Relaxed structures from a DFT study of N on O's site near the interface of SiO2 on the polar faces of Al0.25Ga0.75N

They can include metastable forms and reference structures, such as a clean host or a free molecule. Learned potentials proposed many of the starting structures, and made any amorphous part.

A periodic cell (Al20Ga59H6N76O72Si33, charge +3), relaxed in r2SCAN:
266
Lattice="11.4786 0 0 -0.4415 11.4701 0 0.8757 -0.6175 24.9292" pbc="T T T"
N 8.503 7.172 0.503
N 2.306 8.833 0.453
N 4.636 11.061 0.601
N 9.411 4.15 0.707
N 3.304 5.711 0.733
N 0.167 6.441 0.717
N 5.429 7.931 0.694
N 6.251 4.897 0.759
N 1.893 0.409 0.876
N 10.382 1.123 0.947
N 7.235 1.9 0.882
N 1.041 3.39 0.866
N 10.762 9.559 0.863
N 7.793 10.321 0.857
N 4.139 2.69 0.954
Ga 10.3 7.709 1.24
Ga 4.1 9.295 1.222
Ga 3.753 0.842 1.319
Ga 11.164 4.696 1.349
Ga 8.045 5.407 1.268
Ga 1.926 7.031 1.272
Ga 7.227 8.512 1.314
Al 1.059 10.06 1.291
Ga 6.805 0.079 1.365
Ga 9.026 2.385 1.419
Ga 2.793 3.971 1.437
Al 5.026 6.179 1.389
Al 0.607 1.65 1.463
Ga 5.917 3.168 1.501
Al 9.493 10.845 1.451
N 10.283 7.73 3.23
N 4.112 9.234 3.23
N 1.105 9.991 3.218
N 6.784 0.093 3.323
N 3.732 0.86 3.297
N 0.63 1.646 3.338
N 11.178 4.698 3.306
N 8.044 5.454 3.261
N 5.013 6.226 3.29
N 1.978 7.02 3.265
N 7.166 8.494 3.273
N 9.451 10.802 3.333
N 8.986 2.407 3.374
N 5.918 3.209 3.418
N 2.815 4.002 3.373
Ga 1.959 0.33 3.887
Ga 4.13 2.658 3.949
Ga 9.401 4.215 3.936
Al 6.323 4.983 3.924
Al 3.268 5.758 3.913
Ga 0.175 6.492 3.879
Ga 8.523 7.232 3.896
Al 5.428 7.998 3.874
Al 2.39 8.768 3.889
Ga 10.791 9.508 3.879
Ga 7.672 10.278 3.935
Ga 4.58 11.022 3.925
Ga 10.334 1.124 3.95
Ga 7.217 1.879 3.978
Ga 1.042 3.438 3.952
N 1.941 0.359 5.843
N 6.324 4.989 5.824
N 3.23 5.774 5.822
N 5.412 8.046 5.792
N 2.404 8.758 5.821
N 10.772 9.536 5.843
N 10.323 1.125 5.901
N 7.2 1.855 5.925
N 4.12 2.665 5.895
N 1.001 3.453 5.893
N 9.446 4.225 5.899
N 0.189 6.471 5.864
N 8.526 7.265 5.857
N 7.636 10.327 5.909
N 4.603 11.023 5.897
Al 1.931 7.008 6.432
Al 6.764 0.103 6.495
Ga 3.711 0.856 6.484
Ga 0.625 1.637 6.484
Ga 8.983 2.41 6.473
Ga 5.9 3.204 6.487
Ga 2.791 3.978 6.453
Al 11.196 4.716 6.452
Ga 8.074 5.485 6.505
Ga 5.007 6.266 6.503
Ga 10.305 7.758 6.461
Ga 7.171 8.519 6.499
Al 4.136 9.274 6.468
Ga 1.063 10.046 6.469
Ga 9.437 10.798 6.49
N 11.2 4.688 8.347
N 1.926 6.994 8.344
N 6.76 0.133 8.4
N 3.682 0.909 8.441
N 8.986 2.401 8.428
N 5.87 3.247 8.448
N 2.811 3.94 8.4
N 10.272 7.797 8.42
N 4.164 9.258 8.389
N 1.064 10.121 8.432
N 0.645 1.593 8.456
N 8.026 5.478 8.462
N 5.049 6.266 8.501
N 7.124 8.504 8.471
N 9.446 10.816 8.479
Al 4.122 2.694 8.938
Ga 0.126 6.488 8.938
Ga 10.329 1.152 8.979
Ga 7.191 1.929 9.028
Ga 1.049 3.405 9.042
Ga 9.418 4.221 8.977
Ga 3.266 5.713 9.036
Ga 2.367 8.796 8.972
Ga 7.637 10.299 9.017
Al 1.978 0.382 9.071
Al 6.309 4.976 9.123
Ga 8.507 7.269 9.097
Ga 10.808 9.546 9.106
Ga 4.56 11.06 9.051
Al 5.401 8.026 9.155
N 4.085 2.766 10.782
N 9.428 4.169 10.879
N 0.139 6.495 10.87
N 2.307 8.739 10.906
N 7.634 10.281 10.929
N 2.043 0.43 10.977
N 7.246 1.953 11
N 0.988 3.287 10.994
N 3.174 5.743 11.033
N 10.298 1.024 11.138
N 6.302 4.957 11.081
N 8.509 7.278 11.052
N 5.298 8.087 11.142
N 10.835 9.548 11.094
N 4.553 11.043 11.052
Al 1.857 6.999 11.219
Ga 3.828 1.028 11.532
Al 8.946 2.507 11.492
Ga 11.205 4.663 11.5
Ga 6.789 0.138 11.568
Ga 5.8 3.127 11.59
Ga 2.745 3.918 11.622
Ga 8.123 5.455 11.633
Ga 9.369 10.656 11.575
Al 0.633 1.512 11.687
Ga 10.326 7.723 11.722
Ga 7.143 8.538 11.686
Al 3.904 9.362 11.678
Ga 4.953 6.234 11.8
Ga 1.138 10.172 11.771
N 10.258 1.856 12.584
O 5.054 1.93 13.003
O 0.604 0.236 13.107
O 2.666 9.809 13.134
H 2.731 3.756 13.159
O 11.392 5.145 13.226
O 7.187 0.147 13.316
O 8.677 5.139 13.319
H 10.428 7.834 13.266
O 7.393 8.957 13.449
O 5.022 5.994 13.609
O 9.183 10.864 13.71
Si 10.694 0.67 13.844
Si 10.07 5.141 14.135
Si 7.509 10.428 14.069
O 3.321 7.702 14.523
Si 5.198 2.245 14.619
O 6.403 3.362 14.689
Si 3.035 9.279 14.681
Si 4.166 6.361 14.931
O 4.444 10.033 14.864
O 10.098 3.765 14.982
O 3.729 2.738 15.084
O 3.001 5.248 15.194
O 10.119 6.408 15.158
O 10.829 1.328 15.283
O 1.158 3.253 15.535
O 5.575 1.002 15.561
O 6.923 10.501 15.574
Si 2.685 3.768 15.771
O 7.771 5.532 15.84
O 1.945 9.508 15.842
Si 11.1 2.862 15.853
Si 5.362 10.905 15.871
Si 7.113 4.028 16.009
O 5.062 6.584 16.298
Si 8.96 6.604 16.265
O 8.687 8.211 16.445
O 10.962 9.603 16.613
O 8.117 2.947 16.667
O 5.892 4.237 17.053
Si 1.001 9.351 17.173
O 2.906 3.78 17.344
Si 9.511 9.329 17.316
O 4.84 10.522 17.337
O 10.622 2.958 17.396
Si 5.592 5.73 17.619
O 8.645 10.679 17.57
O 9.486 6.136 17.717
O 1.099 7.895 17.918
Si 9.084 2.894 17.981
O 1.446 10.501 18.241
O 6.939 6.198 18.446
Si 3.119 4.585 18.715
O 4.381 5.605 18.667
O 8.927 1.523 18.789
O 9.896 8.849 18.817
Si 8.49 -0.018 18.893
Si 8.451 5.707 18.894
Si 4.931 10.983 18.891
O 8.63 4.093 18.984
O 1.827 5.512 18.993
O 6.91 -0.092 19.081
O 4.487 0.859 19.105
Si 1.394 7.039 19.293
Si 1.68 -0.407 19.763
O 3.408 3.397 19.755
O 4.478 9.717 19.817
O 2.079 1.151 19.943
Si 3.563 1.822 20.042
O 2.62 7.791 20.035
Si 9.945 9.784 20.157
O 8.649 10.729 20.212
O 11.19 10.804 20.185
O 8.922 6.402 20.27
O 11.586 6.874 20.284
Si 3.279 9.093 20.724
O 2.163 10.26 20.82
Si 10.18 7.078 21.046
O 9.988 8.668 21.306
O 4.294 1.858 21.487
O 5.882 -0.218 22.081
O 3.655 8.673 22.263
Si 5.223 1.162 22.57
O 10.109 6.437 22.57
O 5.361 4.162 23.238
O 1.568 7.296 23.249
O 6.147 8.633 23.166
O 6.409 1.978 23.343
O 11.507 4.247 23.305
O 10.192 1.894 23.42
O 8.81 4.101 23.387
O 2.763 4.676 23.361
O 7.41 6.231 23.413
O 1.565 0.886 23.522
O 4.712 6.575 23.529
O 8.217 -0.564 23.582
O 8.727 8.318 23.586
Si 2.697 8.379 23.556
O 10.355 10.332 23.633
Ga 6.032 10.367 23.551
O 4.155 0.593 23.717
Ga 7.055 3.781 23.737
Ga 1.201 5.56 23.678
Si 8.973 6.733 23.685
O 1.981 9.851 23.689
Si 10.228 3.445 23.813
Si 6.166 7.23 23.844
Ga 11.297 0.577 23.874
Si 4.207 5.06 23.865
Si 2.722 -0.072 24.042
Si 8.877 9.846 24.009
H 8.101 1.247 24.785
H 1.943 2.763 24.769
H 11.582 9.036 24.77
H 5.099 2.117 24.869

A periodic cell (Al20Ga59H6N76O72Si33, charge +3), relaxed in r2SCAN:
266
Lattice="11.4786 0 0 -0.4415 11.4701 0 0.8757 -0.6175 24.9292" pbc="T T T"
N 8.494 7.176 0.504
N 2.299 8.838 0.459
N 4.627 11.066 0.599
N 9.403 4.156 0.712
N 3.295 5.718 0.735
N 0.16 6.448 0.721
N 5.42 7.937 0.696
N 6.24 4.9 0.763
N 1.883 0.419 0.885
N 7.229 1.909 0.891
N 1.032 3.394 0.875
N 10.752 9.568 0.871
N 7.789 10.327 0.866
N 10.374 1.132 0.959
N 4.131 2.697 0.96
Ga 10.292 7.714 1.234
Ga 4.093 9.302 1.217
Ga 3.747 0.849 1.312
Ga 11.154 4.704 1.348
Ga 8.032 5.411 1.261
Ga 1.919 7.036 1.271
Ga 7.219 8.517 1.307
Al 1.053 10.067 1.285
Ga 6.796 0.086 1.354
Ga 9.019 2.393 1.425
Ga 2.785 3.977 1.433
Al 5.018 6.182 1.384
Al 0.594 1.656 1.476
Ga 5.908 3.175 1.504
Al 9.486 10.858 1.459
N 10.278 7.731 3.23
N 4.11 9.236 3.235
N 1.105 9.991 3.217
N 6.778 0.097 3.32
N 3.731 0.863 3.299
N 11.173 4.7 3.308
N 8.037 5.461 3.263
N 5.007 6.23 3.292
N 1.975 7.022 3.272
N 7.162 8.494 3.271
N 9.449 10.807 3.349
N 0.626 1.648 3.357
N 8.979 2.412 3.391
N 5.909 3.214 3.426
N 2.811 4.005 3.375
Ga 1.96 0.33 3.874
Ga 10.327 1.133 3.949
Ga 4.121 2.661 3.944
Ga 1.036 3.449 3.944
Ga 9.395 4.228 3.924
Al 6.318 4.988 3.917
Al 3.264 5.759 3.908
Ga 0.169 6.495 3.873
Ga 8.518 7.237 3.891
Al 5.426 8 3.866
Al 2.389 8.768 3.884
Ga 10.792 9.505 3.862
Ga 7.659 10.279 3.913
Ga 4.576 11.027 3.915
Ga 7.204 1.881 3.966
N 1.955 0.345 5.843
N 6.324 4.991 5.824
N 3.234 5.768 5.824
N 5.42 8.043 5.794
N 2.412 8.752 5.828
N 10.788 9.521 5.833
N 10.323 1.127 5.948
N 7.186 1.855 5.926
N 4.111 2.66 5.901
N 1.002 3.457 5.894
N 9.444 4.238 5.898
N 0.191 6.465 5.869
N 8.529 7.271 5.863
N 7.627 10.322 5.898
N 4.609 11.02 5.9
Ga 0.665 1.64 6.434
Ga 8.953 2.441 6.423
Al 11.195 4.715 6.45
Al 1.934 6.998 6.421
Ga 9.432 10.755 6.421
Al 6.766 0.098 6.484
Ga 3.719 0.849 6.482
Ga 5.886 3.211 6.474
Ga 2.788 3.976 6.454
Ga 8.072 5.495 6.499
Ga 5.008 6.265 6.491
Ga 10.312 7.75 6.459
Ga 7.175 8.519 6.497
Al 4.147 9.271 6.454
Ga 1.071 10.037 6.46
N 1.939 6.975 8.337
N 6.773 0.123 8.402
N 8.965 2.414 8.42
N 5.857 3.252 8.445
N 2.801 3.925 8.409
N 11.202 4.679 8.353
N 10.287 7.794 8.429
N 4.189 9.254 8.385
N 1.082 10.104 8.444
N 9.457 10.779 8.439
N 3.69 0.893 8.457
N 0.665 1.578 8.458
N 8.03 5.48 8.468
N 5.057 6.266 8.502
N 7.144 8.512 8.49
Ga 10.321 1.131 8.612
Al 4.112 2.687 8.941
Ga 0.137 6.487 8.934
Ga 2.398 8.768 8.926
Ga 7.163 1.928 8.997
Ga 1.037 3.399 9.047
Ga 9.423 4.232 8.966
Ga 3.277 5.695 9.025
Ga 7.662 10.307 9.012
Ga 4.578 11.051 9.047
Al 1.991 0.36 9.066
Al 6.313 4.978 9.115
Ga 8.523 7.27 9.099
Al 5.424 8.021 9.143
Ga 10.818 9.543 9.092
N 4.061 2.737 10.787
N 9.425 4.209 10.882
N 0.174 6.491 10.871
N 2.392 8.687 10.868
N 7.724 10.342 10.948
N 2.064 0.365 11.012
N 7.174 1.967 10.971
N 0.956 3.253 11.019
N 3.201 5.712 11.03
N 6.307 4.962 11.086
N 8.547 7.296 11.063
N 10.891 9.576 11.118
N 4.598 11.026 11.077
Al 1.896 6.962 11.197
N 5.351 8.086 11.15
Al 8.795 2.623 11.468
Ga 11.207 4.684 11.498
Ga 6.824 0.157 11.592
Ga 3.881 1.009 11.561
N 10.14 1.224 11.562
Ga 5.755 3.147 11.586
Al 0.823 1.526 11.749
Ga 2.756 3.908 11.665
Ga 8.121 5.493 11.65
Ga 7.187 8.546 11.682
Al 3.966 9.334 11.674
Ga 1.248 10.039 11.657
Ga 9.433 10.589 11.701
Ga 4.965 6.228 11.809
Ga 10.365 7.694 11.772
N 9.775 1.701 12.762
O 5.051 1.923 13.023
O 2.647 9.788 13.11
H 2.718 3.705 13.178
O 11.353 5.125 13.234
O 7.344 0.195 13.323
O 0.568 0.715 13.303
O 8.643 5.088 13.332
H 10.496 7.841 13.293
O 7.471 8.988 13.437
O 5.003 5.998 13.62
O 9.285 10.832 13.863
Si 10.642 0.742 14.085
Si 7.554 10.43 14.118
Si 10.038 5.114 14.152
O 3.284 7.691 14.512
Si 5.169 2.25 14.645
O 6.359 3.378 14.72
Si 3.009 9.268 14.672
O 4.422 10.03 14.832
Si 4.132 6.354 14.94
O 10.092 3.719 14.975
O 3.698 2.714 15.121
O 2.979 5.231 15.201
O 10.091 6.366 15.185
O 5.575 0.986 15.545
O 10.719 1.339 15.541
O 1.126 3.25 15.614
O 6.885 10.475 15.58
Si 2.667 3.761 15.808
O 7.721 5.565 15.841
O 1.931 9.52 15.833
Si 5.323 10.891 15.872
Si 11.065 2.915 15.974
Si 7.068 4.064 16.032
O 5.014 6.608 16.308
Si 8.932 6.607 16.28
O 8.692 8.223 16.439
O 10.958 9.623 16.608
O 8.088 3.001 16.695
O 5.851 4.274 17.078
Si 0.993 9.362 17.179
Si 9.509 9.345 17.314
O 4.778 10.519 17.327
O 2.907 3.79 17.374
O 10.569 3.116 17.494
O 8.645 10.703 17.548
Si 5.544 5.769 17.64
O 9.428 6.133 17.738
O 1.084 7.903 17.912
Si 9.019 2.958 18.037
O 1.442 10.514 18.239
O 6.887 6.257 18.455
Si 3.095 4.6 18.747
O 4.341 5.639 18.692
O 8.894 1.549 18.78
O 9.886 8.871 18.815
Si 8.473 0 18.872
Si 8.386 5.75 18.926
Si 4.903 10.987 18.886
O 6.892 -0.104 19.025
O 8.519 4.13 19.044
O 1.792 5.518 19.003
O 4.483 0.876 19.108
Si 1.367 7.05 19.297
Si 1.672 -0.39 19.766
O 3.397 3.413 19.783
O 4.451 9.72 19.806
O 2.08 1.164 19.946
O 2.593 7.801 20.035
Si 3.565 1.835 20.064
Si 9.931 9.812 20.156
O 8.631 10.753 20.192
O 11.174 10.834 20.166
O 8.876 6.459 20.283
O 11.548 6.895 20.272
Si 3.26 9.099 20.729
O 2.141 10.264 20.821
Si 10.153 7.109 21.054
O 9.976 8.701 21.307
O 4.305 1.87 21.498
O 5.849 -0.227 22.077
O 3.642 8.677 22.259
Si 5.232 1.164 22.585
O 10.091 6.452 22.565
O 5.35 4.175 23.243
O 6.142 8.64 23.164
O 11.487 4.268 23.308
O 1.555 7.308 23.251
O 10.187 1.906 23.42
O 6.42 1.963 23.363
O 8.793 4.112 23.401
O 2.753 4.688 23.362
O 7.396 6.245 23.411
O 1.555 0.891 23.525
O 4.689 6.595 23.541
Ga 6.027 10.375 23.537
O 8.211 -0.558 23.593
O 8.726 8.326 23.595
Si 2.691 8.383 23.56
O 10.35 10.342 23.636
O 4.147 0.61 23.731
Ga 7.034 3.756 23.735
Ga 1.192 5.569 23.685
Si 8.957 6.738 23.687
O 1.984 9.859 23.7
Si 10.215 3.455 23.817
Si 6.151 7.238 23.843
Ga 11.287 0.588 23.892
Si 4.2 5.07 23.861
Si 2.715 -0.059 24.048
Si 8.875 9.855 24.015
H 8.089 1.265 24.793
H 1.932 2.759 24.777
H 11.566 9.053 24.778
H 5.099 2.125 24.875

A periodic cell (Al20Ga59H6N76O72Si33, charge +4, net moment 1 μB), relaxed in r2SCAN:
266
Lattice="11.4786 0 0 -0.4415 11.4701 0 0.8757 -0.6175 24.9292" pbc="T T T"
N 2.317 8.824 0.431
N 8.528 7.181 0.506
N 4.638 11.062 0.576
N 9.436 4.157 0.703
N 3.335 5.702 0.736
N 0.196 6.428 0.704
N 5.436 7.938 0.679
N 6.298 4.957 0.789
N 7.792 10.325 0.849
N 1.884 0.393 0.873
N 10.381 1.119 0.939
N 7.243 1.916 0.85
N 4.157 2.688 0.902
N 1.061 3.377 0.86
N 10.763 9.55 0.863
Ga 10.332 7.7 1.237
Ga 4.104 9.304 1.212
Ga 6.805 0.092 1.341
Ga 3.754 0.842 1.288
Ga 11.194 4.688 1.35
Ga 8.1 5.422 1.309
Ga 1.949 7.022 1.265
Ga 7.239 8.52 1.312
Al 1.065 10.044 1.286
Ga 9.034 2.389 1.411
Ga 2.812 3.955 1.433
Al 5.037 6.202 1.416
Al 9.495 10.842 1.445
Al 0.605 1.642 1.46
Ga 5.929 3.188 1.453
N 10.303 7.713 3.221
N 4.129 9.226 3.219
N 1.124 9.975 3.21
N 6.791 0.091 3.299
N 3.745 0.856 3.269
N 0.643 1.637 3.332
N 11.2 4.684 3.299
N 8.069 5.447 3.274
N 5.032 6.222 3.301
N 2.001 7.007 3.258
N 7.181 8.481 3.264
N 9.461 10.789 3.326
N 8.996 2.401 3.363
N 5.929 3.211 3.381
N 2.838 3.987 3.365
Ga 1.977 0.319 3.871
Ga 10.345 1.113 3.94
Ga 4.153 2.644 3.941
Ga 1.063 3.425 3.949
Ga 9.426 4.203 3.936
Al 6.343 4.971 3.928
Al 3.287 5.742 3.914
Ga 0.198 6.478 3.874
Ga 8.544 7.226 3.9
Al 5.445 7.992 3.877
Al 2.409 8.753 3.884
Ga 10.808 9.494 3.865
Ga 7.676 10.272 3.918
Ga 4.589 11.019 3.91
Ga 7.223 1.876 3.957
N 1.965 0.34 5.826
N 6.346 4.965 5.828
N 3.256 5.75 5.819
N 5.434 8.025 5.79
N 2.43 8.736 5.82
N 10.797 9.51 5.825
N 10.339 1.108 5.89
N 7.206 1.839 5.902
N 4.141 2.639 5.891
N 1.024 3.44 5.888
N 9.466 4.212 5.887
N 0.212 6.449 5.853
N 8.545 7.242 5.854
N 7.637 10.306 5.888
N 4.613 11.009 5.885
Ga 8.987 2.401 6.448
Al 11.21 4.699 6.448
Al 1.953 6.978 6.421
Ga 10.324 7.73 6.448
Ga 1.087 10.031 6.445
Ga 9.444 10.768 6.446
Al 6.772 0.09 6.479
Ga 3.724 0.836 6.493
Ga 0.65 1.62 6.462
Ga 5.916 3.184 6.499
Ga 2.816 3.956 6.453
Ga 8.096 5.462 6.519
Ga 5.032 6.244 6.504
Ga 7.192 8.495 6.493
Al 4.166 9.258 6.458
N 11.207 4.668 8.341
N 1.954 6.95 8.329
N 6.765 0.112 8.387
N 0.681 1.576 8.428
N 8.983 2.387 8.383
N 2.842 3.911 8.399
N 10.295 7.75 8.404
N 4.213 9.237 8.382
N 1.101 10.095 8.425
N 9.451 10.752 8.415
N 3.691 0.874 8.473
N 5.885 3.215 8.466
N 8.056 5.44 8.481
N 5.083 6.237 8.506
N 7.153 8.46 8.464
Ga 10.334 1.115 8.89
Ga 0.15 6.461 8.939
Ga 2.417 8.749 8.901
Ga 7.216 1.899 9.036
Al 4.139 2.664 8.965
Ga 1.065 3.405 9.006
Ga 9.44 4.173 9.003
Ga 3.304 5.678 9.034
Ga 10.832 9.497 9.019
Ga 7.63 10.263 8.964
Al 1.979 0.36 9.067
Al 6.338 4.943 9.142
Ga 8.536 7.231 9.117
Ga 4.583 11.038 9.069
Al 5.442 7.994 9.157
N 10.324 1.112 10.833
N 4.103 2.715 10.812
N 2.395 8.677 10.829
N 9.469 4.094 10.93
N 0.176 6.499 10.874
N 7.666 10.271 10.9
N 7.288 1.904 11.02
N 1.008 3.332 10.965
N 3.228 5.71 11.034
N 10.863 9.544 11.046
N 1.965 0.4 11.098
N 6.337 4.919 11.11
N 8.553 7.23 11.076
N 4.567 11.02 11.101
Al 1.907 6.951 11.187
N 5.366 8.067 11.157
Ga 9.443 10.773 11.188
Al 0.549 1.597 11.445
Al 9.052 2.364 11.459
Ga 11.227 4.7 11.505
Ga 6.831 0.106 11.624
Ga 3.833 1.003 11.593
Ga 5.838 3.082 11.604
Ga 1.209 10.005 11.587
Ga 2.776 3.898 11.655
Ga 8.165 5.394 11.677
Ga 7.225 8.526 11.713
Al 3.96 9.308 11.656
Ga 5 6.21 11.824
Ga 10.347 7.725 11.759
O 5.091 1.919 13.055
O 2.525 9.735 13.074
O 11.171 1.363 13.247
H 2.74 3.735 13.18
N 9.796 1.884 13.285
O 11.402 5.084 13.26
H 10.54 7.847 13.28
O 7.374 0.114 13.351
O 8.709 5.078 13.376
O 7.511 8.946 13.473
O 5.039 6.041 13.645
Si 10.1 5.115 14.195
Si 7.486 10.351 14.233
O 9.094 10.863 14.535
Si 10.198 0.821 14.616
O 3.35 7.761 14.55
Si 2.915 9.304 14.645
Si 5.195 2.282 14.666
O 6.378 3.416 14.756
O 4.212 10.241 14.787
Si 4.176 6.411 14.962
O 3.715 2.758 15.12
O 10.171 3.746 15.09
O 3.015 5.292 15.223
O 10.134 6.376 15.223
O 5.614 1.052 15.61
O 6.667 10.338 15.621
O 1.184 3.35 15.76
Si 2.741 3.829 15.849
O 7.74 5.593 15.847
O 1.816 9.511 15.792
O 10.862 1.401 15.908
Si 5.18 10.932 15.883
Si 7.089 4.1 16.063
Si 11.144 3.039 16.167
O 5.033 6.643 16.349
Si 8.946 6.628 16.29
O 8.659 8.236 16.422
O 10.892 9.667 16.624
O 8.131 3.042 16.716
O 5.897 4.321 17.134
Si 0.925 9.372 17.16
Si 9.436 9.379 17.297
O 4.595 10.558 17.326
O 3.055 3.842 17.404
O 8.573 10.744 17.519
O 10.576 3.288 17.652
Si 5.564 5.816 17.682
O 9.423 6.165 17.764
O 1.026 7.914 17.887
Si 9.007 3.025 18.101
O 1.4 10.508 18.226
O 6.895 6.341 18.486
Si 8.405 0.046 18.843
O 8.884 1.585 18.788
Si 3.124 4.66 18.78
O 4.384 5.681 18.768
O 9.782 8.891 18.804
Si 5.261 -0.411 18.856
O 6.815 -0.025 18.936
O 1.806 5.57 18.977
Si 8.376 5.802 18.952
O 4.417 0.96 19.087
O 8.449 4.179 19.092
Si 1.351 7.093 19.272
Si 1.588 -0.372 19.729
O 1.96 1.2 19.84
O 3.322 3.465 19.839
O 4.404 9.824 19.836
Si 3.432 1.869 20.013
O 2.567 7.871 20.003
Si 9.841 9.839 20.133
O 11.09 10.856 20.126
O 8.532 10.773 20.168
O 8.877 6.479 20.325
O 11.546 6.944 20.265
Si 3.207 9.167 20.719
O 2.07 10.325 20.817
Si 10.161 7.155 21.052
O 9.932 8.743 21.3
O 4.063 1.778 21.5
O 5.9 -0.209 22.038
O 3.611 8.731 22.25
Si 5.065 1.073 22.488
O 10.156 6.504 22.576
O 6.11 8.622 23.131
O 6.28 1.96 23.165
O 1.609 7.24 23.211
O 5.428 4.024 23.332
O 11.566 4.217 23.288
O 10.172 1.904 23.426
O 8.907 4.189 23.357
O 2.819 4.6 23.364
O 7.429 6.207 23.42
O 1.539 0.87 23.517
O 4.777 6.482 23.477
Si 2.672 8.374 23.542
Ga 6.017 10.362 23.524
O 8.199 -0.571 23.57
O 8.669 8.306 23.593
O 10.337 10.321 23.624
O 4.12 0.474 23.697
Ga 1.263 5.517 23.672
Si 9.024 6.743 23.698
O 1.889 9.807 23.706
Si 10.277 3.452 23.815
Ga 7.167 4.2 23.776
Si 6.162 7.24 23.84
Ga 11.269 0.572 23.872
Si 4.253 4.993 23.878
Si 2.662 -0.119 24.045
Si 8.861 9.844 24.002
H 8.138 1.268 24.754
H 5.107 2.129 24.817
H 1.961 2.749 24.763
H 11.585 9.032 24.772
